We ran r2SCAN on HSE06 geometries on Al on Si's site next to Pt on Si's site in diamond cubic Si (Fd-3m) (charge 0, spin 1/2, about C1 symmetry, nucleus: Al with 3 Si at 2.43 to 2.45 Å and 1 Pt at 2.44 Å, part of the defect, 3.86 Å from the atom with the most spin) (remark: the isotropic part lacks core polarization) and found that its isotropic hyperfine parameter a for ²⁷Al is -14.2 MHz and its axial part b of the aluminum-27 hyperfine interaction (A∥ = A_iso + 2b) is -0.93 MHz.
We ran r2SCAN meta-GGA on a pair made of silicon at the zirconium position and an oxygen vacancy defect in baddeleyite (zirconium oxide) (lowest-energy structure taken separately for each charge) (remark: not checked against measurements) and found that its lowest eigenvalue of the elastic dipole tensor in charge state 0 (positive for lattice expansion) is 0.4 eV, its median of the three elastic dipole tensor eigenvalues for the defect with charge 0 (positive when the crystal tends to expand) is 2.4 eV and its P1 in the 0 charge state (elastic dipole principal values ordered P1 ≥ P2 ≥ P3, positive for dilatation of the crystal) is 6.6 eV.
When off-center B on the W site in wolfram (W) (No. 229) is calculated with RPBE (remark: not checked against measurements), the defect formation energy relative to the lowest-energy B site is 0.59 eV.
We ran r2SCAN with HSE06 band edges on nickel at the silicon position in 3C-carborundum (remark: this method missed its lab check on levels) and found that its zero-phonon energy for electron capture at a centre of charge +1 is 1.33 eV, its structural relaxation energy after a defect of charge +1 captures an electron is 0.27 eV, its mean phonon energy Eph for capture of an electron by the +1 charge state is 78 meV, its Huang–Rhys factor (lower bound) for electron capture in the +1 charge state is 3.5, its classical barrier for electron capture by multiphonon emission at a center of charge +1 is 1.04 eV and its FWHM at 300 K of the luminescence from electron capture by a centre of charge +1 is 0.36 eV.
We ran HSE06-D3(BJ)//r2SCAN+rVV10 on bis(acetylacetonato)dioxomolybdenum adsorbed on a full inhibitor layer of acetic acid (bound by AcOH + NH2* → C2H3O2* + NH3; 4.3 per nm²), less one molecule per cell, on amorphous Si3N4 surface with 4.3 NH2 nm⁻² and 4.3 NH nm⁻² (A = 1.16 nm² per cell) (remark: not checked against measurements; crowded by its periodic images; one patch of a glass that a learned potential made; the slab has a lower form) and found that its non-dissociative adsorption energy (negative if bound) is -1.14 eV.
When the reaction CH2CH* + O* → CH2C* + OH* on Rh(211) is calculated with optB88-vdW//rev-vdW-DF2 (remark: not checked against measurements), the reaction energy with each species adsorbed separately is -0.40 eV.
We ran a collision-limit estimate on ωB97M(2)//PBE0-D3(BJ) on the gas-phase reaction Mg(iPr)2 → Mg(iPr) + iPr (remark: not checked against measurements) and found that its upper-limit estimate of log10(k∞ / s⁻¹) at T = 200 °C is -3.7, its upper-limit estimate of log10(k∞ / s⁻¹) at T = 300 °C is 0.3 and its upper-limit estimate of log10(k∞ / s⁻¹) at T = 400 °C is 3.1.
We ran optB88-vdW//r2SCAN+rVV10 on the reaction [C4H4N]* + HfCl4 → Cl* + [C4H4N]HfCl3* at a full inhibitor layer of pyrrole (bound by pyrrole → C4H4N* + ½ H2; 4.0 per nm²) on clean (111) facet of Cu (A = 1.48 nm² per cell) (remark: not checked against measurements; an unconfirmed saddle) and found that its ETS − E(separated reactants) is -0.85 eV and its activation energy Ea referenced to the adsorbed state is 0.27 eV.
When a Hf atom (in Br2HHfO; bonded to O and 2 Br, and to 2 O of the surface) of the adsorbed product of the step O-HfBr3* + H2O → O-HfBr2(OH)* + HBr (earlier: HfBr4 binds at O-H and loses Br as HBr) on α-cristobalite SiO2(101) with 4.9 single silanols per nm² (coverage 0.61 per nm²) is calculated with r2SCAN ΔSCF on r2SCAN+rVV10 geometries (remark: its lab check passed, but had no case like this; its calibration, in a metal, may not carry over; the product may have lower forms; less sure for a transition metal in a compound), the EB(Hf 4f7/2) (adsorbate-free surface E_vac = 0, calibrated to one experimental line) is 22.55 eV.
We ran GGA-PBEsol on monoclinic (P21/c) ZrO2 with La on 3.12% of the cation sites and Ta on 3.12% of the cation sites (stress-free, one quasi-random Zr30LaTaO64 cell) (remark: not checked against measurements) and found that its min(apc, bpc, cpc) is 5.143 Å, its median of the three pseudocubic lattice parameters is 5.224 Å and its longest pseudocubic lattice constant is 5.300 Å.
We ran scalar-relativistic MP2 on a pair of neutral Co and Sn atoms in vacuum (lowest state found, E(AB) − E(A) − E(B)) (remark: not checked against measurements) and found that its pair potential V(r) at r = 0.7 Å is 630.8 eV, its pair potential V(r) at r = 0.8 Å is 384.8 eV, its pair potential V(r) at r = 0.9 Å is 244.1 eV, its pair potential V(r) at r = 1 Å is 155.8 eV and its pair potential V(r) at r = 1.1 Å is 99.08 eV.
When an O atom (neighbours Zn at 2.00 Å (which has 4 O), Zn at 2.00 Å (4 O), Ga at 2.09 Å (5 O), In at 2.16 Å (6 O)) in amorphous oxide with a metal composition of In:Ga:Zn = 3:1:2 (sample 1, generated by quenching, no defect introduced, smeared by 1 eV, energy axis anchored to the peak position measured for ZnO) is calculated with r2SCAN with a full core hole (remark: such values missed their lab check; a learned potential made the glass), the oxygen K-edge XAS onset (0.25 Mb cross-section threshold) is 531.54 eV, the O K-edge XAS centroid (528–548 eV) is 538.63 eV, the oxygen K-edge absorption peak energy (1st of 4 peaks) is 533.8 eV, the O K-edge NEXAFS peak energy (2nd peak out of 4) is 536.9 eV, the energy position of peak 3 of 4 in the O K-edge absorption spectrum is 539.5 eV and the X-ray absorption peak energy Ep (O K edge, 4th of 4 peaks) is 541.9 eV.